First-principles data

[PBE+D3(BJ)] NbWS2Te2 (P3m1), iodine at the tellurium position (ITe) (next to 3 W), on 1 of 8 sublattice sites (remark: doubtful): doped-site bond distance d_avg, averaged over the 3 nearest neighbours = 2.754 Å
[PET-OMat-S (machine-learned potential)] GeSb2Te4 (R3m), Ag substituting for Ge, 1 in 4 (remark: doubtful: it includes the strain energy of another functional's geometry): substitution energy = 0.22 eV
[GGA-PBE] Cu2InGaO4 (P-3m1), tin at the gallium position (SnGa), on 1 of 4 sublattice sites: cell parameter a = 3.245 Å, unit-cell edge length c = 11.71 Å, doped-site bond distance d_avg, averaged over the 6 nearest neighbours = 2.178 Å
[LAK] MnFeO3 (R3c) (remark: not the ground state): magnetic moment per atom = 1.73 μ_B/atom
[GGA-PBEsol] CuAlNBr (I212121), neutral copper vacancy (VCu), biaxial ε∥ = +1.6%, (001) plane in the ordered lattice's basis, cell size 32 atoms: mean radial shift ⟨Δr⟩ of the defect's first neighbours (negative if inward) = 0.066 Å, largest displacement of a host atom = 0.091 Å
[r²SCAN] alpha-quartz GeO2(0001) surface (P3221), thickness t = 7.6 Å: ionisation energy = 8.60 eV
[r²SCAN] Zr4WC5 (R-3m): density of states within about 0.4 eV of the Fermi energy = 0.216 states/eV per atom
[PET-OMat-S (machine-learned potential)] NiPt3GeSi3 (Pm): polycrystalline shear modulus in the Voigt-Reuss-Hill approximation = 59.17 GPa, Hill-averaged Young's modulus = 157.9 GPa, highest zone-center phonon frequency of the computed cell = 413.5 cm^-1, ΔH_mix relative to Ni4GeSi3 (Pm) and Pt4GeSi3 (Pm) = 4.609 meV per atom
[HSE] YbH2 (Pnma), (110) surface, 5.9 Å film (remark: 4f levels left out): ionisation energy = 5.10 eV
[GGA-PBE] ordered Ge0.625Si0.375 (P3m1): calculated maximum gap around the Fermi energy = 0.221 eV, calculated gap between the highest occupied and lowest unoccupied levels = 0.221 eV
[vdW-DF-cx] ScZrGa2Ge2 (C2), hafnium at the scandium position (HfSc), on 1 of 6 sublattice sites: density of states within about 0.4 eV of the Fermi energy = 0.422 states/eV per atom
[r2SCAN+rVV10] PtNiAl3(11-20) surface (P3m1), thickness t = 4.1 Å: E_surf = 1.89 J/m2